{"formula": "amorphous InGaZnO4", "case": "O atom (bonded to 2 In and 1 Ga; 3.83 Å from the defect) at an O vacancy holding one H (charge -1; as H on metal; the missing O was bonded to 3 In; nearest metals In at 1.9 Å, In at 2.0 Å, In at 2.2 Å, Zn at 3.0 Å and In at 3.1 Å)", "xc": "r2SCAN meta-GGA", "remark": "such values missed their lab check; a learned potential made the glass; it may ionize in a larger cell; metals trap two of the electrons, and in HSE06 such forms are almost never as stable as charge +1", "electric quadrupole coupling constant C_Q of the O-17 nucleus [MHz]": 5.63, "asymmetry parameter of the nuclear quadrupole interaction": 0.58}